DFT results

MACE-MPA-0+D3(BJ) (machine-learned potential) run on GaZn2LiS4 (#121), -2.4% biaxial strain in the (100) plane finished: energy difference ΔE with respect to the unstrained lattice = 5.344 meV/atom, average in-plane normal stress (+ tensile, − compressive) = -1.887 GPa